bare Ag(100), recoil ejection of Ag from the surface, kick along the outward normal to the Ag atom, which has 8 Ag-Ag bonds to the surface and is outermost, 1.33 nm² cell at 0 K by r2SCAN molecular dynamics (remark: this method missed its lab check on differences between elements' cohesive energies) → threshold recoil energy 3.68 eV, recoil-threshold to frozen-atom-removal energy ratio 1.09
F-modified W(110) (21.2 F nm⁻² added to the bare surface), recoil ejection of F from the surface, outermost F atom with 1 F-W bond to the surface, recoil along the outward surface normal, 0.85 nm² cell, 0 K by r2SCAN molecular dynamics (remark: this method missed its lab check on differences between elements' cohesive energies) → threshold recoil energy 6.58 eV, recoil-threshold to frozen-atom-removal energy ratio 1.03